Simulation summary

IrO2 (iridium dioxide) (space group No. 136), platinum diffusing by the vacancy mechanism, substitutional on the Ir site, paired with an Ir vacancy, chemical potentials limited by the elemental phases or spontaneous vacancy formation, competing compounds neglected
functional: RPBE on r2SCAN geometries
remark: the same calculation in r2SCAN missed its lab check; a structure wasn't relaxed in its final electronic state; diffusion in real samples may be far faster
activation energy of diffusion with equilibrium vacancies, Ir-rich: 6.20 eV
activation energy of diffusion with equilibrium vacancies, O-rich: 4.37 eV

OsAl (space group No. 221), nickel diffusing by the vacancy mechanism, substitutional on the Os site, paired with an Os vacancy, chemical potentials limited by the elemental phases or spontaneous vacancy formation, competing compounds neglected
functional: optB86b-vdW on r2SCAN geometries
remark: the same calculation in r2SCAN missed its lab check; an upper bound; diffusion in real samples may be far faster
activation energy of diffusion with equilibrium vacancies, Os-rich: 4.14 eV
activation energy of diffusion with equilibrium vacancies, Al-rich: 3.40 eV

Ti2AlN (space group No. 194), beryllium diffusing by the vacancy mechanism, substitutional on the Al site, paired with V_Al
functional: r2SCAN meta-GGA
remark: this method missed its lab check; diffusion in real samples may be far faster
Q with thermal equilibrium vacancies (relative to bulk Al): 4.09 eV

RuTi (space group Pm-3m), Ge migration by the vacancy mechanism, on Ru's site, paired with a vacancy of Ru, rich limits set by the pure elements or spontaneous vacancies, ignoring other compounds
functional: optB86b-vdW on r2SCAN geometries
remark: the same calculation in r2SCAN missed its lab check; an upper bound; diffusion in real samples may be far faster
activation energy of diffusion with equilibrium vacancies, Ru-rich: 6.54 eV
activation energy of diffusion with equilibrium vacancies, Ti-rich: 5.01 eV

IrSi (iridium monosilicide) (space group No. 62), rhodium diffusing by the vacancy mechanism, Rh on an Si site next to an Si vacancy, the lowest-energy complex having Rh shifted to Ir's site, axis order b < a < c, μ limits set by elemental references or spontaneous vacancies, other phases excluded
functional: RPBE on r2SCAN geometries
remark: the same calculation in r2SCAN missed its lab check; an upper bound; diffusion in real samples may be far faster
activation energy of diffusion with equilibrium vacancies, Ir-rich: 2.13 eV
activation energy of diffusion with equilibrium vacancies, Si-rich: 3.46 eV

Ru2Al3 (space group I4/mmm), Zr migration by the vacancy mechanism, starting from Zr on Ru's site and a vacancy of Ru, whose lowest pair has Zr moved to Al's site, rich limits set by the pure elements or spontaneous vacancies, ignoring other compounds
functional: PBEsol on r2SCAN geometries
remark: the same calculation in r2SCAN missed its lab check; diffusion in real samples may be far faster
activation energy of diffusion with equilibrium vacancies, Ru-rich: 5.22 eV
activation energy of diffusion with equilibrium vacancies, Al-rich: 3.54 eV